DFT results

1. Cd3MgS2Se2 (space group No. 156): MACE-MPA-0 (machine-learned potential) lowest zone-center optical phonon frequency (negative if imaginary) 30.62 cm^-1
2. CaCd2As2 (space group P-3m1), on the lattice of CaCd2Sb2: DFT (PBEsol) lowest zone-center optical phonon frequency (negative if imaginary) 47.01 cm^-1
3. NaPb (space group No. 123): DFT (PBE) lowest zone-center optical phonon frequency (negative if imaginary) 105.9 cm^-1
4. PtPdAu6 (space group No. 123): EAM (force field) lowest zone-center optical phonon frequency (negative if imaginary) 58.53 cm^-1
5. Ni3Si (space group Pm-3m), +2% biaxial strain in the (001) plane, other dimensions held: PET-OMat-S (machine-learned potential) lowest zone-center optical phonon frequency (negative if imaginary) 170.3 cm^-1
6. Cu2H2OS (space group No. 6), +1.6% equibiaxial strain in (001), other strain components zero: DFT (PBE) lowest zone-center optical phonon frequency (negative if imaginary) -68.05 cm^-1
7. sodium monophosphide (space group No. 123): DFT (PBEsol) lowest zone-center optical phonon frequency (negative if imaginary) 177.9 cm^-1
8. cubic CsO4Cl (space group F-43m): RPBE lowest zone-center optical phonon frequency (negative if imaginary) -29.34 cm^-1
9. CaPbZr2O6 (space group I-42m): DFT (PBEsol) lowest zone-center optical phonon frequency (negative if imaginary) -138.5 cm^-1
10. Al6AsSb5 (space group No. 8): MACE-MPA-0 (machine-learned potential) lowest zone-center optical phonon frequency (negative if imaginary) 55.44 cm^-1
11. SnGe4SiN8 (space group No. 160): PET-OMAD-S (machine-learned potential) lowest zone-center optical phonon frequency (negative if imaginary) 151.9 cm^-1
12. tetragonal potassium metaniobate, uniaxially strained by -2.25% along [110], zero transverse strain: r2SCAN meta-GGA lowest zone-center optical phonon frequency (negative if imaginary) 48.82 cm^-1, one-third of the trace of the high-frequency dielectric tensor 5.029, n_∞ (orientational average) 2.243; vs measured: unstrained KNbO3 (Amm2): electronic permittivity 4.69, refractive index 2.33 (at 633 nm)
13. ordered W0.5Mo0.5Se2 (space group No. 59), uniaxially strained by -4.5% along [001], zero transverse strain: PBE+D3(BJ) lowest zone-center optical phonon frequency (negative if imaginary) 30.27 cm^-1
14. In3P2As (space group No. 156), +1.5% isotropic strain within the (0001) plane: DFT-LDA lowest zone-center optical phonon frequency (negative if imaginary) 42.85 cm^-1
15. NbSSe, two-dimensional crystal: DFT (PBE) lowest zone-center optical phonon frequency (negative if imaginary) 151.1 cm^-1
16. Al2SeS, sheet: DFT-LDA lowest zone-center optical phonon frequency (negative if imaginary) 72.31 cm^-1